Calculated properties

Task: estimate the r²SCAN result for the tetragonal RbPrTe$_{4}$(001) surface (P4/nbm, #125).
Answer: E$_{surf}$ 0.3 J/m^2

Task: estimate the r²SCAN result for the tetragonal NbSiAs(001) surface (P4/nmm, #129).
Answer: E$_{surf}$ 0.9 J/m^2

Task: estimate the r²SCAN result for the tetragonal Fe$_{3}$B$_{2}$(111) surface (P4/mbm, #127).
Answer: E$_{surf}$ 2.9 J/m^2

Task: estimate the r2SCAN+rVV10 result for the beta-barium orthotitanate(110) surface.
Answer: E$_{surf}$ 0.8 J/m^2

Q: What does r²SCAN give for the monoclinic Ti$_{3}$GeO$_{8}$(201) surface (P2/m, #10)?
A: The E$_{surf}$ is 0.7 J/m^2.

Task: estimate the r²SCAN result for the monoclinic Zn$_{3}$Ga$_{2}$Se$_{6}$(001) surface (C2, #5).
Answer: E$_{surf}$ 0.5 J/m^2

Task: estimate the r²SCAN result for the orthorhombic Sr$_{3}$Pt$_{2}$Ga(010) surface (Cmcm, #63).
Answer: E$_{surf}$ 0.4 J/m^2

Task: estimate the r²SCAN result for the orthorhombic BaNi$_{2}$P$_{4}$(112) surface (Immm, #71) (non-spin-polarized).
Answer: E$_{surf}$ 0.7 J/m^2